## rhombohedral HfZr3O8 in R-3m, no. 166
DSH results
computed band gap: 6.0 eV

## monoclinic CuHgInTe3 in Cm, no. 8
HSE06 results
computed band gap: 0.5 eV

## CrIr7 in Fm-3m, -1.5% biaxial strain in the (111) plane
PBEsol+DMFT results
computed band gap: 0.0 eV

## Pd5AuIn3 in P63/mcm, at 2.5 GPa
HSE06 results
computed band gap: 0.0 eV

## monoclinic Pb3SnSe4 in C2/m, no. 12, pressurized to 3 GPa
LAK results
computed band gap: 0.4 eV

## tetragonal IrPtNi4Al6 in I4mm, no. 107
HSE06 results
computed band gap: 0.0 eV

## ZrMo2Se4Te2 in Cm, -1.5% biaxial strain in the (010) plane
HSE06 results
computed band gap: 0.4 eV

## monoclinic ZrS3 in P2_1/m, no. 11, strained +6.75% in shear between [001] and [010]
GFN1-xTB (tight binding) results
remark: doubtful: it relaxed to a cell whose proportions differ from the given one's by over 8%
computed band gap: 1.0 eV
measured: unstrained ZrS3 (ZrSe3 type, P21/m): optical gap 2.2 eV (optical absorption)